We ran HSE06 on r2SCAN geometries on an extra ruthenium atom in fluorosilicate glass (SiOF) with F content of 7% (E_F − E_VBM = E_g/2) (remark: not checked against measurements; the glass is a bond-switching model) and found that its charge state with the lowest formation energy is 1 e.
We ran HSE06 on r2SCAN geometries on an O vacancy (charge +1; the missing O was bonded to 2 In and 2 Ga; nearest metals In at 2.0 Å, Ga at 2.1 Å, Ga at 2.3 Å, In at 2.6 Å and Zn at 2.9 Å) in non-crystalline InGaZnO4 (remark: not checked against measurements; a learned potential made the glass; it may ionize in a larger cell; this form is never the stable one in HSE06) and found that its rms width of the whole ESR spectrum from In, Ga and H hyperfine coupling is 206.8 mT, its standard deviation σ of the entire In, Ga and H hyperfine pattern in ESR after removing the nucleus with the largest contribution is 26.8 mT and its unpaired-spin participation ratio relative to the cell size (about 170 atoms) is 0.064.
We ran r2SCAN+rVV10//rev-vdW-DF2 on CH2C(O)CHC(O)O adsorbed on Cu(111) (remark: the same calculation in rev-vdW-DF2 missed its lab check) and found that its formation energy E_f with respect to gaseous CH4, H2O and H2 is 6.06 eV.
We ran r2SCAN+SOC + Boltzmann transport with a constant mean free path on LuAgSn (space group P-62m) (r2SCAN structure) (remark: not checked against measurements) and found that its transverse orbital magnetoresistance Δρ/ρ at Bλ = 100 T nm (averaged over three axes) is 1.5 %, its transverse orbital magnetoresistance Δρ/ρ at Bλ = 1000 T nm (averaged over three axes) is 75 %, its longitudinal orbital MR (three-axis average, field × mean free path = 100 T nm) is 0.43 % and its longitudinal orbital MR (three-axis average, field × mean free path = 1000 T nm) is 12 %.
We ran r2SCAN+rVV10 on a C atom (bonded to 3 H and Ga; one of 2 alike) of gaseous chlorodimethylgallium (GaMe2Cl) (isolated gas-phase molecule) and found that its length of the C–H bond is 1.09 angstrom and its length of the C–Ga bond is 1.94 angstrom.
When the reaction HfCl4 → HfCl3* + Cl* at a full inhibitor layer of hexafluoroacetylacetone (enol) (bound by Hhfac → C5HO2F6* + ½ H2; 2.0 per nm²) on clean tungsten (110) surface (lateral cell area 1.48 nm², under 10 Pa of gas) is calculated with transition-state theory on rev-vdW-DF2//r2SCAN+rVV10 (remark: not checked against measurements; an unconfirmed saddle; with estimated vibrations), the log k_b (base 10, backward reaction, s⁻¹) at 250 °C is 11.4 and the log10 of the forward rate per site in s⁻¹ at 250 °C, ignoring the reverse reaction is 4.1.
We ran GGA-PBEsol on B at the Σ5 (210)[001] symmetric tilt grain boundary in bcc Mo (one solute atom per 0.89 nm²) (remark: only its sign in r2SCAN was checked against measurements) and found that its Rice-Wang change in work of separation per solute atom, solute at its most stable site on either fracture surface (negative if embrittling) is 0.32 eV.
When an isolated system of one neutral argon atom and one neutral cobalt atom (energies in the center-of-mass system, classical scattering by the repulsive branch of the lowest state identified) is calculated with scalar-relativistic PBE0 (remark: not checked against measurements), the diffusion cross-section Q⁽¹⁾ at E = 100 eV is 3.04 Å², the diffusion cross-section Q⁽¹⁾ at E = 300 eV is 1.79 Å², the diffusion cross-section Q⁽¹⁾ at E = 1000 eV is 0.957 Å² and the diffusion cross-section Q⁽¹⁾ at E = 3000 eV is 0.455 Å².
We ran B2GP-PLYP-D3(BJ)//ωB97X-D3(BJ) on the gas-phase dissociative electron attachment e⁻ + InMe2(AsH3) → InMe2⁻ + AsH3 (remark: not checked against measurements) and found that its reaction threshold energy from thermochemistry at 0 K is -1.01 eV.
We ran r2SCAN+SOC on Mo2As3 (space group C2/m) (crystal structure from r²SCAN, cell edges b, c, a in order of increasing length) and found that its ρλ product (constant mean free path, from the direction-averaged conductivity) is 35.1 ×10⁻¹⁶ Ω m².
We ran PBE0-D3(BJ)/SMD//B3LYP-D4 with no outer waters on [ZnCl3(H2O)]⁻ + Cl⁻ = [ZnCl4]²⁻ + H2O (aqueous) (remark: the same calculation in ωB97M-V/SMD missed its lab check; the method's mean absolute error on like measurements is 8.8 log units) and found that its log K for binding at 25 °C is 5.4.
When La-doped tetragonal (P42/nmc) ZrO2 with La on 12.5% of cation sites and compensating vacancies on 3.12% of O sites (ε_xx = ε_yy = 0% referred to the polar phase's (111) plane, this phase's own lowest-energy orientation, one SQS realization, Zr28La4O62) is calculated with GGA-PBEsol (remark: not checked against measurements; the tetragonal cell is distorted, and is tetragonal only on average), the smallest of the three pseudocubic lattice parameters is 5.150 angstrom, the intermediate pseudocubic lattice constant is 5.153 angstrom and the length of the longest pseudocubic cell edge is 5.205 angstrom.